When the reaction SnH4(g) + H* → SnH3* + H2(g) (exchange with a surface group; the molecule's Sn atom gives one of its own H atoms to the leaving group, and takes the surface's) at a surface Si atom on H-passivated Si(110) (periodic surface cell, 1.25 nm²) is calculated with r2SCAN+rVV10, the difference in zero-point energy between the transition state and the adsorbed state is -0.09 eV, the ΔZPE of the transition state relative to the separated reactants is -0.07 eV, the ZPE contribution to the adsorption energy of the precursor state before reaction is 0.03 eV and the zero-point energy correction to the reaction energy from the separated reactants to the separated products is -0.08 eV.

We ran r2SCAN+rVV10 on the reaction HfCl3* → HfCl2* + Cl* (further dissociation; following HfCl4 → HfCl3* + Cl*; the grafted Hf is bonded to two O of the surface) on bare (-111) surface of monoclinic HfO2 (periodic surface cell, 1.31 nm²) and found that its zero-point correction to the activation barrier, from the start of the path is 0.00 eV.